crystal & system & functional & remark & energy change on adsorption of the intact molecule (negative if bound) [eV] \\
\hline
clean (0001) facet of Ru & pinacolborane adsorbed, supercell area of 1.01 nm² & RPBE//r²SCAN+rVV10 & not checked against measurements & 0.57 \\
amorphous HfO2 with 6.7 OH per nm² & bis(cyclopentadienyl)dimethylhafnium adsorbed on a full inhibitor layer of bis(dimethylamino)dimethylsilane (bound by SiMe2(NMe2)2 + H* → SiC4H12N* + C2H7N; 1.7 per nm²), less one molecule per cell,, 1.19 nm² cell & ωB97M-V//r²SCAN+rVV10 & not checked against measurements; one patch of a glass that a learned potential made & -1.30 \\
amorphous Si$_3$N$_4$ with surface densities of 4.3 NH$_2$ and 4.3 NH per nm² & MoO2Cl2 adsorbed on a full inhibitor layer of 1,2-ethanedithiol (bound by ethanedithiol + NH2* → C2H5S2* + NH3; 3.4 per nm²), less one molecule per cell,, supercell area of 1.16 nm² & ωB97M-V//r²SCAN+rVV10 & not checked against measurements; one patch of a glass that a learned potential made; the reference layer relaxed to a lower form; the slab has a lower form & -0.96 \\
clean (110) facet of W & bis(ethylbenzene)molybdenum adsorbed on a full inhibitor layer of aniline (bound by aniline → C6H6N* + ½ H2; 2.0 per nm²), less one molecule per cell,, supercell area of 1.48 nm² & r²SCAN+rVV10 & not checked against measurements; a structure isn't fully relaxed & -3.49 \\
amorphous TiO$_2$ surface with an OH density of 4.1 nm⁻² & bis(ethylcyclopentadienyl)ruthenium adsorbed on a full inhibitor layer of acetylacetone (enol) (bound by Hacac + OH* → C5H7O2* + H2O; 2.0 per nm²), supercell area of 1.46 nm² & optB88-vdW//r²SCAN+rVV10 & not checked against measurements; includes a rearrangement of the surface; one patch of a glass that a learned potential made & -1.43 \\
amorphous SiO$_2$ surface with an OH density of 4.1 nm⁻² & tetrakis(dimethylamido)molybdenum adsorbed, supercell area of 1.45 nm² & rev-vdW-DF2//r²SCAN+rVV10 & not checked against measurements; one patch of a glass that a learned potential made; the slab has a lower form & -1.27 \\
clean (111) facet of Cu & tetrakis(dimethylamido)hafnium adsorbed on a full inhibitor layer of HCOOH (bound by HCOOH → CHO2* + ½ H2; 6.7 per nm²), less one molecule per cell,, supercell area of 1.48 nm² & r²SCAN+rVV10 & not checked against measurements; the inhibitors move aside, over an unknown barrier & -1.44 \\
clean (110) facet of Mo & MoO2Cl2 adsorbed on a full inhibitor layer of benzotriazole (bound by benzotriazole → C6H5N3*; 2.0 per nm²), supercell area of 1.54 nm² & optB88-vdW//r²SCAN+rVV10 & not checked against measurements & -2.85 \\
amorphous Al$_2$O$_3$ with no terminating surface groups & MoOCl4 adsorbed, supercell area of 1.11 nm² & ωB97M-V//r²SCAN+rVV10 & not checked against measurements; one patch of a glass that a learned potential made; the adsorbed molecule has a nearly broken bond & -2.41 \\
clean TiN (100) facet & bis(ethylbenzene)molybdenum adsorbed on a full inhibitor layer of pyridine (bound by pyridine → C5H4N* + ½ H2; 4.5 per nm²), less one molecule per cell,, supercell area of 1.78 nm² & r²SCAN+rVV10 & not checked against measurements; a structure isn't fully relaxed & -0.67 \\